Calculated properties

At the ωB97M-V/SMD//B3LYP-D4 level, the aqueous cleavage of the Si-H bond of SiH(GeH3)F-H (a cluster model of SiGe) by HF2⁻ (3 further explicit waters, etchant at 1 mol/L, associative path) (remark: this method missed its lab check) shows a free energy of the pre-reaction complex with respect to the isolated reactants at 25 °C of 27.9 kJ/mol, a G<sub>rel</sub> of the intermediate (adduct, 25 °C, separated reactants as reference) of 7.1 kJ/mol, a Gibbs free energy ΔG at 25 °C of the second transition state, in which the Si–H bond breaks and hydrogen is transferred, referenced to infinitely separated reactants of 57.5 kJ/mol and a G(product complex) − G(separated reactants) at 25 °C of -98.9 kJ/mol.